Computed values

With PBEsol, we obtain for TiO2 with a rutile-type crystal structure ((110) film at +2% biaxial strain, space group Ima2, the ideal rutile cell's axes a ≤ b, single domain at 0 K and fixed strain) (remark: the same calculation in r2SCAN+rVV10 missed its lab check; functionals disagree on how polar it is; the cell is polar, so this may be a frozen ferroelectric's response; undoped rutile TiO2 comes out much too soft) a smallest eigenvalue of the static dielectric tensor of 147, a middle eigenvalue of the static dielectric tensor of 173 and a maximum principal static relative permittivity of 690.
Calculations on perovskite SrTiO3 with 4 Ca for Sr in 8 formula units (one quasi-random cell, (001) film clamped to the lattice of SrRuO3, space group Pm, pseudocubic axes a ≤ b, single domain at 0 K and fixed strain) with PBEsol (remark: the same calculation in r2SCAN+rVV10 missed its lab check; the perovskite cell's tilts and polarity may come from its cation order; for one orientation of the dopants; the cell is polar, so this may be a frozen ferroelectric's response; omits the quantum motion that keeps real SrTiO3 non-polar) yield a smallest eigenvalue of the static dielectric tensor of 35.3, a middle eigenvalue of the static dielectric tensor of 96.9 and a maximum principal static relative permittivity of 117.
With PBEsol, we obtain for perovskite SrTiO3 with 1 Zn for Ti and 2 Ta for Ti in 8 formula units (lowest arrangement found, stress-free, space group P1, pseudocubic axes a ≤ b ≤ c, single domain at 0 K and fixed strain) (remark: the same calculation in r2SCAN+rVV10 missed its lab check; a very soft mode makes the permittivity uncertain along one axis; the cell is polar, so this may be a frozen ferroelectric's response; omits the quantum motion that keeps real SrTiO3 non-polar) a smallest eigenvalue of the static dielectric tensor of 68.0, a middle eigenvalue of the static dielectric tensor of 195 and a maximum principal static relative permittivity of 257.
Calculations on the perovskite polymorph of SrTiO3 ((001) film clamped to the lattice of SrMoO3, space group Ima2, pseudocubic axes a ≤ b, single domain at 0 K and fixed strain) with LDA (remark: the same calculation in r2SCAN+rVV10 missed its lab check; the cell is polar, so this may be a frozen ferroelectric's response; omits the quantum motion that keeps real SrTiO3 non-polar) yield a smallest eigenvalue of the static dielectric tensor of 62.4, a middle eigenvalue of the static dielectric tensor of 105 and a maximum principal static relative permittivity of 163.
With r²SCAN+rVV10 with PBEsol's Born charges and ε∞, we obtain for rutile TiO2 with 1 Ti replaced by Sc and 1 by Sb in a supercell of 8 formula units (lowest arrangement found, stress-free, space group C2/m, the ideal rutile cell's axes a ≤ b, single domain at 0 K and fixed strain) (remark: this method missed its lab check; undoped rutile TiO2 comes out much too soft) a smallest eigenvalue of the static dielectric tensor of 51.5, a middle eigenvalue of the static dielectric tensor of 104 and a maximum principal static relative permittivity of 191.
With r²SCAN+rVV10 with PBEsol's Born charges and ε∞, we obtain for perovskite SrTiO3 with 2 In substituting for Ti and 1 O vacancy per 8 formula units (lowest-energy configuration found, zero stress, space group P1, pseudocubic axes a ≤ b ≤ c, single-domain response at 0 K and constant strain) (remark: this method missed its lab check; the cell is polar, so this may be a frozen ferroelectric's response; omits the quantum motion that keeps real SrTiO3 non-polar) a smallest eigenvalue of the static dielectric tensor of 43.0, a middle eigenvalue of the static dielectric tensor of 103 and a maximum principal static relative permittivity of 139.
With LDA, we obtain for a rutile TiO2/HfO2 (100) superlattice (2 and 2 cation planes in turn, stress-free, space group Pc, the ideal rutile cell's axes, single domain at 0 K and fixed strain) (remark: the same calculation in r2SCAN+rVV10 missed its lab check; the cell is polar, so this may be a frozen ferroelectric's response; undoped rutile TiO2 comes out much too soft) a smallest eigenvalue of the static dielectric tensor of 36.8, a middle eigenvalue of the static dielectric tensor of 37.7 and a maximum principal static relative permittivity of 46.1.
Calculations on Sr-deficient perovskite SrTiO3 with 1 Sr-site vacancy and 1 Sr-site Ti per 8 f.u. (lowest-energy configuration found, zero stress, space group P1, pseudocubic axes a ≤ b ≤ c, single-domain response at 0 K and constant strain) with PBEsol (remark: the same calculation in r2SCAN+rVV10 missed its lab check; functionals give different space groups; the cell is polar, so this may be a frozen ferroelectric's response; omits the quantum motion that keeps real SrTiO3 non-polar) yield a smallest eigenvalue of the static dielectric tensor of 24.6, a middle eigenvalue of the static dielectric tensor of 56.4 and a maximum principal static relative permittivity of 102.
With PBEsol, we obtain for Ce-doped anatase TiO2 (4 Ce replacing Ti per 8 f.u.) (stress-free P21 structure, one SQS configuration, indexed on the ideal anatase cell with a ≤ b, 0 K single-domain value at constant strain) (remark: the same calculation in r2SCAN+rVV10 missed its lab check; the anatase cell is probably only metastable; the anatase cell is partly reconstructed; functionals disagree on how polar it is) a smallest eigenvalue of the static dielectric tensor of 22.1, a middle eigenvalue of the static dielectric tensor of 27.7 and a maximum principal static relative permittivity of 32.8.
With r²SCAN+rVV10 with PBEsol's Born charges and ε∞, we obtain for an anatase TiO2 supercell of 8 formula units with 2 Ti replaced by Al and 1 O vacancy (lowest arrangement found, (101) film at -2% biaxial strain, space group P-1, the ideal anatase cell's axes, single domain at 0 K and fixed strain) (remark: this method missed its lab check; the anatase cell is partly reconstructed; functionals give different space groups; for one orientation of the dopants) a smallest eigenvalue of the static dielectric tensor of 14.6, a middle eigenvalue of the static dielectric tensor of 18.8 and a maximum principal static relative permittivity of 22.6.
With PBEsol, we obtain for perovskite CaTiO3 ((001) film at +1% biaxial strain, space group P1, pseudocubic axes a ≤ b, single domain at 0 K and fixed strain) (remark: the same calculation in r2SCAN+rVV10 missed its lab check; functionals disagree on how polar it is; the cell is polar, so this may be a frozen ferroelectric's response; r2SCAN+rVV10 overestimates undoped CaTiO3's permittivity) a smallest eigenvalue of the static dielectric tensor of 121, a middle eigenvalue of the static dielectric tensor of 166 and a maximum principal static relative permittivity of 273.
With LDA, we obtain for perovskite (SrTiO3)_4 containing 1 substitutional Hf at Ti positions ((111) film at 0% biaxial strain, space group P1, pseudocubic axes a ≤ b ≤ c, single domain at 0 K and fixed strain) (remark: the same calculation in r2SCAN+rVV10 missed its lab check; a very soft mode makes the permittivity uncertain normal to the film; for one orientation of the dopants; the cell is polar, so this may be a frozen ferroelectric's response; omits the quantum motion that keeps real SrTiO3 non-polar) a smallest eigenvalue of the static dielectric tensor of 59.6, a middle eigenvalue of the static dielectric tensor of 180 and a maximum principal static relative permittivity of 267.
Calculations on rutile TiO2 with 1 Te for Ti in 16 formula units (stress-free, space group Fmm2, the ideal rutile cell's axes a ≤ b, single domain at 0 K and fixed strain) with LDA (remark: the same calculation in r2SCAN+rVV10 missed its lab check; a very soft mode makes the permittivity uncertain along one axis; functionals disagree on how polar it is; undoped rutile TiO2 comes out much too soft) yield a smallest eigenvalue of the static dielectric tensor of 320, a middle eigenvalue of the static dielectric tensor of 355 and a maximum principal static relative permittivity of 700.
With LDA, we obtain for rutile TiO2 with 2 B_Ti and 1 V_O per 12-f.u. cell (lowest-energy arrangement identified, unstressed, P1, a ≤ b in the ideal rutile setting, single-domain constant-strain response at 0 K) (remark: the same calculation in r2SCAN+rVV10 missed its lab check; the rutile cell is partly reconstructed; the rutile cell can't hold a distortion that may lower it; the cell is polar, so this may be a frozen ferroelectric's response; undoped rutile TiO2 comes out much too soft) a smallest eigenvalue of the static dielectric tensor of 54.0, a middle eigenvalue of the static dielectric tensor of 67.9 and a maximum principal static relative permittivity of 69.5.
Calculations on Si-substituted rutile TiO2 (1 Si_Ti per 8-f.u. cell) (film orientation (110), coherent with IrO2 substrate, space group Cm (No. 8), ideal rutile basis with a ≤ b, single domain, temperature 0 K, constant strain) with r²SCAN+rVV10 with PBEsol's Born charges and ε∞ (remark: this method missed its lab check; for one orientation of the dopants; the cell is polar, so this may be a frozen ferroelectric's response; undoped rutile TiO2 comes out much too soft) yield a smallest eigenvalue of the static dielectric tensor of 45.5, a middle eigenvalue of the static dielectric tensor of 62.3 and a maximum principal static relative permittivity of 62.7.
With LDA, we obtain for perovskite (SrTiO3)_8 containing 1 substitutional Mg at Sr positions (stress-free, space group Amm2, pseudocubic axes a ≤ b ≤ c, single domain at 0 K and fixed strain) (remark: the same calculation in r2SCAN+rVV10 missed its lab check; the cell is polar, so this may be a frozen ferroelectric's response; omits the quantum motion that keeps real SrTiO3 non-polar) a smallest eigenvalue of the static dielectric tensor of 42.2, a middle eigenvalue of the static dielectric tensor of 66.9 and a maximum principal static relative permittivity of 134.